Computed values

crystal, space group, theory, remark, result
FeMn2Sb, "F-43m, no. 216", LDA, doubtful, density of states N(E) averaged over approximately EF ± 0.2 eV 0.911 states/eV per atom; ⟨vF⟩ 1.480 10⁵ m/s; spin polarization P close to the Fermi level 92.59 %; largest local magnetic moment (spin contribution) 2.629 μ_B
PdIrRe6, "P-6m2, no. 187", PBE, -, cell volume per atom 15 Å³/atom